compound	lab value	functional	result
α-Ge	shear modulus = 54.5 GPa (isotropic aggregate from single-crystal data), Young's modulus = 131.7 GPa (298 K), C11 = 129.2 GPa (single crystal, 293 K, ultrasonic), C12 = 47.9 GPa (single crystal, 293 K, ultrasonic), C44 = 67 GPa (cubic, single crystal, 298 K, adiabatic)	DFT (PBEsol)	electronic density of states near the Fermi level (within about 0.2 eV) 0.018 states/eV per atom; shear modulus (VRH average) 48.01 GPa; E_Hill 116.4 GPa; elastic stiffness coefficient c11 114.5 GPa; elastic stiffness coefficient c12 43.81 GPa; elastic stiffness coefficient c44 58.91 GPa
NiAs-type RhTe	-	DFT (r2SCAN)	electronic density of states near the Fermi level (within about 0.2 eV) 0.606 states/eV per atom